DFT results

r2SCAN meta-GGA predicts that Hf3ZnAl2 (#123) has an ε_1 at 633 nm of -0.49 and an absorptive part ε_2 of the complex permittivity for 633 nm light of 16. r2SCAN meta-GGA predicts that CaBe2Ge2-type HoIr2Si2 has an ε_1 at 633 nm of -0.94 and an absorptive part ε_2 of the complex permittivity for 633 nm light of 17. r2SCAN meta-GGA gives Sc5ZrAu4 (#123) an ε_1 at 633 nm of -4.2 and an absorptive part ε_2 of the complex permittivity for 633 nm light of 9.0. r2SCAN meta-GGA gives LaCuGaGe2 (I-4m2) an ε_1 at 633 nm of -1.6 and an absorptive part ε_2 of the complex permittivity for 633 nm light of 25.